DFT results

Sr2PtSO6 [C2/m, No. 12] by PBEsol => shear modulus (Hill average) 34.73 GPa, Young's modulus (Hill average) 89.41 GPa, Poisson's ratio (Hill average) 0.287, longitudinal speed of sound in a polycrystal 4.433 km/s, transverse speed of sound in a polycrystal 2.422 km/s
Hf3Zr4Sn [Pmm2] by MACE-MPA-0 (machine-learned potential) => shear modulus (Hill average) 35.49 GPa, Young's modulus (Hill average) 95.45 GPa
Ga6SbBi5 [Pmm2, No. 25] by MACE-MPA-0 (machine-learned potential) => shear modulus (Hill average) 18.84 GPa, Young's modulus (Hill average) 49.63 GPa, Poisson's ratio (Hill average) 0.317, longitudinal speed of sound in a polycrystal 3.207 km/s, transverse speed of sound in a polycrystal 1.660 km/s, elastic Debye temperature 174.1 K
CSi11 [P3m1, No. 156] by MACE-MPA-0 (machine-learned potential) => shear modulus (Hill average) 46.38 GPa, Young's modulus (Hill average) 118.3 GPa, elastic constant C11 155.2 GPa, elastic constant C12 54.94 GPa, elastic constant C13 47.56 GPa, elastic constant C33 180.1 GPa
AgMg2InSe4 [Cm, No. 8] by MACE-MPA-0 (machine-learned potential) => shear modulus (Hill average) 14.20 GPa, Young's modulus (Hill average) 38.28 GPa
PtAgCuAl [Pmmm, No. 47] by PET-OMat-S (machine-learned potential) => shear modulus (Hill average) 40.86 GPa, Young's modulus (Hill average) 112.1 GPa
ZrWGe2Si2 [Amm2, No. 38] by PET-OMat-S (machine-learned potential) => shear modulus (Hill average) 94.28 GPa, Young's modulus (Hill average) 229.8 GPa, Poisson's ratio (Hill average) 0.219, longitudinal speed of sound in a polycrystal 5.621 km/s, transverse speed of sound in a polycrystal 3.373 km/s, elastic Debye temperature 441.6 K
CoPt2Cu [Pmmm, No. 47] by EAM (force field) => shear modulus (Hill average) 59.70 GPa, Young's modulus (Hill average) 163.9 GPa, Poisson's ratio (Hill average) 0.373, longitudinal speed of sound in a polycrystal 4.218 km/s, transverse speed of sound in a polycrystal 1.898 km/s, elastic Debye temperature 272.1 K